Calculated properties

At the r²SCAN level, Cs3MgH5 (I4/mcm) shows a bulk modulus B_0 of 12 GPa.
At the r²SCAN level, CaYAg10 (Pmmm) shows a hyperbolic spectral bandwidth Δ(ħω) of 0.00 eV and an average interband contribution to Im(ε) in the 800–2500 nm range of 31.
According to r²SCAN+U+rVV10, V2O3F3 (Cm) has a CBM effective mass of 1.90 mₑ.
According to r²SCAN, Ba2PtAu3 (Pmm2) has a 11 component of the elastic stiffness tensor in Voigt notation of 61.1 GPa, a 12 component of the elastic stiffness tensor in Voigt notation of 33.8 GPa, a 13 component of the elastic stiffness tensor in Voigt notation of 35.1 GPa, a 22 component of the elastic stiffness tensor in Voigt notation of 101 GPa, a 23 component of the elastic stiffness tensor in Voigt notation of 77.7 GPa and a 33 component of the elastic stiffness tensor in Voigt notation of 99.8 GPa.
According to r²SCAN+rVV10, triclinic KGeTe3 (#2) has a B/G of 2.40, a speed of sound (longitudinal) of 2.44 km s⁻¹, a transverse speed of sound of 1.26 km s⁻¹, a mean sound velocity v_m of 1.41 km s⁻¹, a T_Debye of 128 K and a minimum lattice thermal conductivity of 0.26 W/(m K).
At the r²SCAN+rVV10 level, TlTcH2Br8 (C2/m) shows a heat of formation of -0.49 eV per atom.
According to r²SCAN+rVV10, monoclinic C8H22Br2Si3 (#15) has a mean Bader effective charge Q_B of Si of 1.94 e, a mean Bader effective charge Q_B of C of -0.77 e, a mean Bader effective charge Q_B of H of 0.03 e and a mean Bader effective charge Q_B of Br of -0.19 e.
According to r²SCAN+U, V2O3F (Amm2) has a 3d orbital population per V atom (occupied states) of 3.0, a centre of gravity of the occupied V 3d states with respect to the top of the valence band of -3.05 eV, a 2p orbital population per O atom (occupied states) of 4.9, a centre of gravity of the occupied O 2p states with respect to the top of the valence band of -4.25 eV, a 2p orbital population per F atom (occupied states) of 5.6 and a centre of gravity of the occupied F 2p states with respect to the top of the valence band of -6.04 eV.
At the r²SCAN+rVV10 level, monoclinic KCaHgCl5 (#15) shows a closest Hg–Cl contact distance of 2.49 angstrom, a closest Ca–Cl contact distance of 2.65 angstrom and a closest K–Cl contact distance of 3.09 angstrom.
According to r²SCAN, orthorhombic Zr6NiRu5 (#71) has an orbital-resolved DOS at E_F for Zr 4d (eV⁻¹ per Zr atom) of 0.31, an orbital-resolved DOS at E_F for Ni 3d (eV⁻¹ per Ni atom) of 0.56 and an orbital-resolved DOS at E_F for Ru 4d (eV⁻¹ per Ru atom) of 0.21.
At the r²SCAN level, tetragonal K2CuHgF6 (#87) shows an effective density of states at the valence band edge at 300 K of 7.9e+19 per cm³, a separation of the two highest valence bands in the VBM spin channel of 1.01 eV and a ΔE to VB top of opposite spin of 0.46 eV.
According to r²SCAN, orthorhombic Co2Pd (#62) (remark: metallic, and in good metals electrons carry most of the heat) has a B/G of 3.28, a speed of sound (longitudinal) of 5.18 km s⁻¹, a transverse speed of sound of 2.41 km s⁻¹, a mean sound velocity v_m of 2.71 km s⁻¹, a T_Debye of 350 K and a minimum lattice thermal conductivity of 1.0 W/(m K).
At the r²SCAN level, trigonal Cs3Na2CuF9 (#164) shows a closest Cu–F contact distance of 1.89 angstrom, a closest Na–F contact distance of 2.28 angstrom and a closest Cs–F contact distance of 3.06 angstrom.
At the r²SCAN level, trigonal TiNb4Mo (#164) shows a bulk resistivity times mean free path along the axis where the product is largest of 6.45 ×10⁻¹⁶ Ω m².
At the r²SCAN level, tetragonal WFeRhPt (#119) shows a bare intraband plasma frequency ħω_p of 4.92 eV, a minimum principal-axis bare plasma energy ħω_p,min of 4.83 eV, a total solar absorptance of an opaque surface of 41 %, a luminous transmittance of a 10 nm thick film of 13 %, a hyperbolic spectral bandwidth Δ(ħω) of 0.00 eV and an average interband contribution to Im(ε) in the 800–2500 nm range of 30.
According to r²SCAN, ZrTaNi2 (Amm2) has a reflectance at 450 nm of 52 %, a reflectance at 550 nm of 52 %, a reflectance at 633 nm of 53 % and a reflectance at 650 nm of 53 %.
At the r²SCAN level, monoclinic Ca8AgSn2 (#12) shows an Ag-site V_zz of 2.36 ×10²¹ V/m², an Ag-site field-gradient asymmetry parameter of 0.97, a Sn-site V_zz of 4.72 ×10²¹ V/m² and a Sn-site field-gradient asymmetry parameter of 0.99.
At the r²SCAN level, CaMgGa2 (Fm-3m) shows a mean atomic volume of 21.1 Å^3/atom.
At the r²SCAN level, monoclinic AgGa2Sn (#15) shows a mean atomic volume of 20.8 Å^3/atom.
According to r²SCAN, monoclinic Ca5Mg6 (#12) has a bare intraband plasma frequency ħω_p of 3.89 eV, a minimum principal-axis bare plasma energy ħω_p,min of 3.67 eV, a lowest bulk plasmon energy of 9.68 eV, a localized surface plasmon resonance quality factor −ε_1/ε_2 at 633 nm of 1.6, a total solar absorptance of an opaque surface of 23 % and a luminous transmittance of a 10 nm thick film of 44 %.
According to r²SCAN, rhombohedral BaMg2AgAu4 (#166) (remark: metallic, and in good metals electrons carry most of the heat) has a B/G of 3.42, a speed of sound (longitudinal) of 2.89 km s⁻¹, a transverse speed of sound of 1.33 km s⁻¹, a mean sound velocity v_m of 1.50 km s⁻¹, a T_Debye of 158 K and a minimum lattice thermal conductivity of 0.39 W/(m K).
According to HSE06, monoclinic Ag2SiSe3 (#9) has a calculated energy gap of 1.99 eV.
At the r²SCAN level, RuIr5 (Cmmm) shows a 4d orbital population per Ru atom (occupied states) of 7.2, a Ru 4d-band center vs. E_F (occupied states) of -3.40 eV, a 5d orbital population per Ir atom (occupied states) of 7.8 and an Ir 5d-band center vs. E_F (occupied states) of -3.97 eV.
At the r²SCAN level, YBiRu2O7 (Imma) shows a mean atomic volume of 12.2 Å^3/atom.